Crystal  Symmetry  System  Functional  Remark  Result
α-cristobalite SiO2 (101) with silanol number αOH = 4.9 nm⁻² (single silanols)  -  Hf atom (in C6H16HfN2O; bonded to O and 2 N, and to 2 O of the surface) of the adsorbed product of the step O-Hf(NEtMe)3* + O → O-HfO(NEtMe)2* + NEtMe (earlier: Hf(NEtMe)4 binds at O-H and loses NEtMe as HNEtMe), coverage 0.61 per nm²  r2SCAN ΔSCF on r2SCAN+rVV10 geometries  not checked against measurements; the product may have lower forms; less sure for a transition metal in a compound  core-level Hf 4f7/2 binding-energy shift (relative to Hf bonded to 4 N in gaseous Hf(NEtMe)4) 1.28 eV; initial-state part of the Hf 4f7/2 shift (relative to Hf bonded to 4 N in gaseous Hf(NEtMe)4) 1.46 eV; final-state (screening) part of the Hf 4f7/2 shift (relative to Hf bonded to 4 N in gaseous Hf(NEtMe)4) -0.18 eV
β-Si3N4  P63/m  Ge on Si's site next to Mg on Si's site, charge -1, Cs symmetry, local vibrational mode: the highest of 2, mostly of atoms other than the defect's Mg  r2SCAN  -  harmonic wavenumber 1217 cm-1
bixbyite-structure In2O3(111) fluorinated to 3.4 F per nm²  -  ligand transfer F* + AlH(CH3)2 → H* + AlF(CH3)2, which hands H to a top In atom (originally bonded to 3 O and 3 F), 1.78 nm² cell  r2SCAN+rVV10  this method missed its lab check on barriers; a higher saddle may lie on the way; a lower path may exist; the barrier may be largely the molecule's release from another site; the reagent may bind far more strongly at the surface's O  activation barrier (from the adsorbed state) 1.25 eV; overall barrier (largest rise from any state to a later one, desorption included) 2.19 eV
β-Ga2O3  No. 12  titanium incorporated on the gallium sublattice neighboring an oxygen vacancy, on the Ga site with 6 O neighbours at a mean 2.00 Å and the O site with 4 Ga neighbours at a mean 2.01 Å, net spin 1 μB at charge +2 and 0 μB at charge +1, in a metastable form at charge +1  r2SCAN  one charge is never the lowest (negative U); it has rearranged away from the named sites; the pair isn't bound at some charges; the host also self-traps holes; such energies were too low in their lab check  vertical emission energy if radiative (hole capture at charge +1) 0.48 eV
pristine (001) facet of m-HfO2  -  surface Hf atom (bonded to 6 O and H; 1.2 Å below the adsorbate-free surface's top heavy atom) beside reacted B2H6 (split into BH2 (on Hf and O) and BH4 (on Hf)), coverage 0.95 per nm²  r2SCAN on r2SCAN+rVV10 geometries  the surface is metastable, as it has a lower form; other products may be lower  Bader charge of Hf (ground state) 2.60 e; Bader charge of Hf (with the core hole, counting its charge) 2.73 e
antipolar orthorhombic (Pbca) HfO2 with N on 3.12% of the anion sites and compensating vacancies on 1.56% of the O sites  -  clamped to the polar phase's (111) plane at +2% biaxial strain, in its own lowest orientation, Hf32O61N2 cell  HSE06 on r2SCAN+rVV10 geometries  not checked against measurements  energy relative to the polar Pca21 film -6.4 meV per formula unit
GaAs  -  tin incorporated on the gallium sublattice neighboring hydrogen in an interstitial position, charge +1, spin 1/2, about C3v symmetry, nucleus: Sn with 4 As at 2.60 to 2.95 Å, part of the defect and with the most spin  DD-PBE0 on HSE06 geometries  this charge is never the stable one; the isotropic part lacks core polarization  isotropic ¹¹⁹Sn hyperfine coupling a -3633 MHz; axial ¹¹⁹Sn hyperfine coupling b (A∥ = a + 2b) -256 MHz
a-GaZnO (Ga:Zn = 5:1)  -  O atom (bonded to 2 Ga and 1 Zn; 2.78 Å from the defect) at an O vacancy with one H 2.2 Å away (charge -1; as H on metal; the missing O was bonded to 2 Ga and 1 Zn; the metals nearest to the vacant site are Ga at 1.4 Å, Ga at 1.6 Å, Zn at 2.4 Å, Ga at 2.7 Å and Zn at 3.1 Å)  r2SCAN  not checked against measurements; a learned potential made the glass; metals trap two of the electrons; without the cell's charged background, about 0.2 eV higher per unit of positive charge; with the core hole its sign may differ  initial-state O 1s binding-energy shift (relative to its element's mean in the defect-free film) 0.09 eV; initial-state O 1s binding-energy shift (relative to the same atom without the defect) -0.17 eV
clean surface of Al2O3 in the amorphous phase  -  Zr atom (bonded to 4 Cl, and to 2 O of the surface) of intact adsorbed ZrCl4, coverage 0.90 per nm²  r2SCAN ΔSCF on r2SCAN+rVV10 geometries  not checked against measurements; one small patch, and a learned potential made the glass; at best metastable, as a reacted form is lower; less sure for a transition metal in a compound  core-level Zr 3d5/2 binding-energy shift (relative to Zr bonded to 4 Cl in gaseous ZrCl4) -0.93 eV; initial-state part of the Zr 3d5/2 shift (relative to Zr bonded to 4 Cl in gaseous ZrCl4) 0.05 eV; final-state (screening) part of the Zr 3d5/2 shift (relative to Zr bonded to 4 Cl in gaseous ZrCl4) -0.98 eV
reaction Pt(MeCp)(CH3)3* + O* → Pt(cyclo[C(CH2)CHCHCHCH])(CH3)3* + OH* on Pt(111)  -  -  harmonic transition-state theory on r2SCAN+rVV10//rev-vdW-DF2  the same calculation in rev-vdW-DF2 missed its lab check on barriers  log10 of the forward rate constant in s⁻¹ (200 °C, per site at unit coverages) 5.5; log10 of the forward rate constant in s⁻¹ (300 °C, per site at unit coverages) 6.8; log10 of the forward rate constant in s⁻¹ (400 °C, per site at unit coverages) 7.6
gaseous Ge(dmamp)  -  name: (1-dimethylamino-2-methyl-2-propoxo)germanium  binary-encounter-Bethe (BEB) theory on G0W0 levels//ωB97X-D3(BJ)  not checked against measurements  electron-impact ionization rate coefficient (Maxwellian electrons, kT = 2 eV) 2.5e-15 m³/s; electron-impact ionization rate coefficient (Maxwellian electrons, kT = 3 eV) 1.1e-14 m³/s; electron-impact ionization rate coefficient (Maxwellian electrons, kT = 5 eV) 4.7e-14 m³/s; electron-impact ionization rate coefficient (Maxwellian electrons, kT = 10 eV) 2e-13 m³/s
gallium on the silicon site near the interface of a-SiO2 on a-InGaZnO4  -  0.1 Å into the amorphous SiO2 from interface 1, at a site bonded to 4 O  HSE06  one site in one model; involves a charge at which the stack's own anions bond to each other; not converged with the cell's size; this method missed its lab check  transition level above valence band of amorphous InGaZnO4 (+1/0) 0.16 eV; transition level below conduction band of amorphous InGaZnO4 (+1/0) 2.47 eV; transition level above valence band of amorphous SiO2 (+1/0) 0.54 eV; transition level below conduction band of amorphous SiO2 (+1/0) 6.93 eV
a-GaZnO (Ga:Zn = 1:1)  -  Ga atom (bonded to 4 O; 2.77 Å from the defect) at interstitial H (charge -1; as a hydroxyl; nearest metals Zn at 2.3 Å, Zn at 2.5 Å, Zn at 2.6 Å, Zn at 2.6 Å and Ga at 2.8 Å)  r2SCAN  not checked against measurements; a learned potential made the glass; metals trap two of the electrons; without the cell's charged background, about 0.2 eV higher per unit of positive charge; with the core hole its sign may differ  initial-state Ga 1s binding-energy shift (relative to its element's mean in the defect-free film) 0.14 eV; initial-state Ga 1s binding-energy shift (relative to the same atom without the defect) 0.08 eV
wurtzite GaN  P63mc  Fe on Ga's site next to P on N's site, charge +1, spin 2, about C3v symmetry, nucleus: Ga with 4 N at 1.96 Å, 5.58 Å from the atom with the most spin  r2SCAN on HSE06 geometries  may be spin-contaminated; the isotropic part lacks core polarization; in a test radical the isotropic part was over 25% off the all-electron value  isotropic ⁶⁹Ga hyperfine coupling a -1.60 MHz; axial ⁶⁹Ga hyperfine coupling b (A∥ = a + 2b) 0.08 MHz
a-InGaO (In:Ga = 1:5)  -  O atom (of those within 4 Å) whose 1s level changes most at interstitial H (charge -1)  r2SCAN ΔSCF  not checked against measurements; a learned potential made the glass; without the cell's charged background, about 0.2 eV higher per unit of positive charge; some sites include a lasting rearrangement of the glass; most sites probably have a lower form  core-level O 1s binding-energy shift (relative to its element's mean in the defect-free film, mean over the 5 sites where it's bonded to 1 In and 3 Ga) -0.22 eV
Ruddlesden-Popper Sr5Ti4O13 with Sr-site Ca substitution (x = 2/2 per formula unit)  -  lowest arrangement found, stress-free, space group Cc, the ideal Ruddlesden-Popper cell's axes a ≤ b, single domain at 0 K and fixed strain  LDA  the same calculation in r2SCAN+rVV10 missed its lab check; functionals disagree over twofold along one direction; the cell is polar, so this may be a frozen ferroelectric's response  mean static permittivity 122; static permittivity along a 161; static permittivity along b 161; static permittivity along c 43.9
γ-InSe (R3m) doped with Si on 2% of the In sites (3.4×10²⁰ cm⁻³)  -  bulk layered crystal, periodic array of neutral dopants, site beside 3 Se and 1 In (in its layer's lower half, along z), at the undoped r2SCAN+rVV10 lattice, site symmetry 3m, no spin-orbit coupling  TASK on r2SCAN+rVV10 geometries  not checked against measurements; another form is close in energy, and other methods may prefer it  shift of the valence band edge on doping (aligned at the host's cores) -0.036 eV; spectral weight kept by the valence band edge 98 %; share of the valence band edge on Si 0.2 %; shift of the conduction band edge on doping (aligned at the host's cores) -0.065 eV; spectral weight kept by the conduction band edge 97 %; share of the conduction band edge on Si 1.4 %
GaSb  No. 216  in hydrostatic tension  PBEsol  not checked against measurements  ideal hydrostatic tensile strength (first peak of the true stress) 7.81 GPa; engineering mean linear strain at the peak stress 14 %
a-InZnO (In:Zn = 1:3)  -  O atom (bonded to 4 Zn; 2.81 Å from the defect) at an O vacancy with one H 3.2 Å away (charge -1; as H on metal; the missing O was bonded to 4 Zn; the metals nearest to the vacant site are Zn at 1.5 Å, Zn at 1.6 Å, Zn at 2.0 Å, Zn at 2.7 Å and Zn at 3.2 Å)  HSE06 on r2SCAN geometries  such values missed their lab check; a learned potential made the glass; it may ionize in a larger cell; metals trap two of the electrons, and in HSE06 such forms are almost never as stable as charge +1  quadrupole coupling C_Q of ¹⁷O -1.00 MHz
TaAl3  No. 139  D022 structure, in compression along [001], other stresses relaxed  r2SCAN  -  shortest Ta-Al distance (among the unstrained crystal's neighbours, at the highest stress) 2.71 Å; longest Ta-Al distance (among the unstrained crystal's neighbours, at the highest stress) 2.84 Å; shortest Al-Al distance (among the unstrained crystal's neighbours, at the highest stress) 2.71 Å; longest Al-Al distance (among the unstrained crystal's neighbours, at the highest stress) 2.84 Å
rhombohedral LaAlO3  R-3c  Hf on Al's site next to interstitial H, charge 0, atom: O with 1 Al at 1.85 Å, 1 Hf at 2.02 Å and 4 La at 2.55 to 3.00 Å, 2.0 Å from the defect  r2SCAN ΔSCF  such values missed their lab check  core-level O 1s binding-energy shift (relative to the perfect crystal) 0.29 eV; initial-state part of the O 1s shift (relative to the perfect crystal) 0.40 eV; final-state (screening) part of the O 1s shift (relative to the perfect crystal) -0.11 eV
AlAs  -  copper incorporated on the aluminum sublattice, in its lowest form at each charge  r2SCAN  the spin is unsure; not checked against measurements  lowest principal value of the elastic dipole (positive if it expands the crystal) (charge 0) -4.3 eV; middle principal value of the elastic dipole (positive if it expands the crystal) (charge 0) -3.5 eV; highest principal value of the elastic dipole (positive if it expands the crystal) (charge 0) 2.1 eV
WC  P-6m2  Br trapped at a vacancy of W  RPBE on rescaled r2SCAN geometries  not checked against measurements; the small cell strains the interstitial, raising its energy  log10 of the vacancies per host atom needed to trap half of the Br (100 °C) -103.6; log10 of the vacancies per host atom needed to trap half of the Br (400 °C) -57.8; log10 of the vacancies per host atom needed to trap half of the Br (800 °C) -36.6
amorphous In-Ga-Zn oxide (In:Ga:Zn = 1:3:6)  -  Zn atom (bonded to 4 O; 2.32 Å from the defect) at interstitial H (charge +1; as a hydroxyl; nearest metals Ga at 2.2 Å, Zn at 2.3 Å, Zn at 2.3 Å, Zn at 2.7 Å and Zn at 2.8 Å)  LAK on r2SCAN geometries  such values missed their lab check; a learned potential made the glass; includes a lasting rearrangement of the glass  quadrupole coupling C_Q of ⁶⁷Zn -14.1 MHz